free-standing (101) slab of polar orthorhombic (Pca21) HfO2 with 12 cation layers, polar axis [001], no adsorbates by r2SCAN+rVV10 (remark: not checked against measurements; includes the effect of the field from its faces' net charge; it may have no barrier to the lower form; only metastable) => excess energy per surface area (mean of both faces, relative to the crystal) 2.519 J/m², energy relative to the bulk monoclinic (P21/c) phase 521.6 meV per cation, energy above the lowest structure found for this film 48 meV per cation
t-Hf0.5Zr0.5O2 (100) slab in vacuum (P42/nmc, 4 cation layers), hkl relative to a 3.6 Å × 3.6 Å × 5.2 Å cell, alternating Hf and Zr cation planes, unpassivated by r2SCAN on r2SCAN+rVV10 geometries (remark: not checked against measurements; the film left that phase as it relaxed, and what it became depends on the search) => excess energy per surface area (mean of both faces, relative to the crystal) 1.231 J/m², energy relative to the bulk monoclinic (P21/c) phase 826.1 meV per cation, magnitude of the difference between its faces' vacuum levels 0.00 eV
a free-standing (111) film of 5 cation layers cut from polar orthorhombic (Pca21) ZrO2, polar axis c, 1×2 cell, with 3 × (F⁻ added on the positive face and O replaced by F on the negative face) per 92 Å² cell by PBEsol on r2SCAN+rVV10 geometries (remark: not checked against measurements; includes the effect of the field from its faces' net charge) => excess energy per surface area (mean of both faces, relative to the crystal and free HF and H2O at 0 K) 0.591 J/m², energy relative to the bulk monoclinic (P21/c) phase and free HF and H2O at 0 K 221.1 meV per cation, energy change from the bare film (per pair of charges put on the faces, taking up HF and giving off H2O, negative if favorable) -2.665 eV